At the DFT-r2SCAN level, Sc4MgZnAl2 in R-3m shows an electrons per atom (filled shells, Sc 3d) of 2.0, a band centre from the Fermi level (filled shells, Sc 3d) of -1.46 eV, an electrons per atom (filled shells, Zn 3d) of 9.9, a band centre from the Fermi level (filled shells, Zn 3d) of -7.31 eV, an electrons per atom (filled shells, Al 3p) of 3.0 and a band centre from the Fermi level (filled shells, Al 3p) of -2.11 eV.
According to r2SCAN+rVV10, Cs2Hg2GeI4 in I4/mmm has an energy above hull of 43 meV/atom, a cohesive energy of 2.33 eV/atom, a density of 5.98 g/cm³ and a formation energy with spin-orbit coupling of -0.869 eV/atom.
According to DFT-r2SCAN, LiBiS2 in R-3m has a distance to the next valence band of 0.96 eV.
According to DFT-r2SCAN, TlMnAs3S6 in P31c has a formation energy of -0.4 eV/atom.
According to DFT-r2SCAN, NbRh3Sn2 in Imma has an interband ε2 (3 eV) of 19 and an interband ε2 (5 eV) of 9.8.
According to r2SCAN+rVV10, Li2PbHgBr6 in R3 has a volume of 27 Å³/atom.
According to r2SCAN+rVV10, FrNiPS4 in I4/mcm has a formation energy of -0.7 eV/atom.
According to DFT-HSE06, Y4Ti3O12 in P-1 has a theoretical least direct gap of 4.57 eV and a theoretical band gap with spin-orbit coupling of 4.47 eV.
At the r2SCAN+rVV10 level, C12H6F2N2O2 in P-1 shows an electron density of states mass of 3.2 m_e, an effective density of conduction states at 300 K of 1.4e+20 per cm³, a distance to the next conduction band of 0.13 eV, a hole mass of 4.1 m_e, a hole density of states mass of 6.4 m_e and an effective density of valence states at 300 K of 4.1e+20 per cm³.
At the DFT-r2SCAN level, BaHoCo4O7 in Cmc2_1 shows a Curie Weiss temperature without 4f moments of -385 K.
At the DFT-r2SCAN level, ScTi2Pd3 in Cmmm shows a states at the Fermi level of 0.82 per eV per atom.
At the DFT-r2SCAN level, ScIr2Ga4 in R-3m shows a wavelength (dip in reflectance) of 560 nm and a reflectance (dip in reflectance) of 43 %.